## reaction Rh(EtCp)* → Rh(cyclo[C(CHCH3)CHCHCHCH])* + H* on Rh(100)
harmonic transition-state theory on rev-vdW-DF2 results
remark: this method missed its lab check on barriers
log10 of the rate constant of the forward reaction in s⁻¹ at 200 °C: 5.9
log10 of the rate constant of the forward reaction in s⁻¹ at 300 °C: 7.1
log10 of the rate constant of the forward reaction in s⁻¹ at 400 °C: 8.0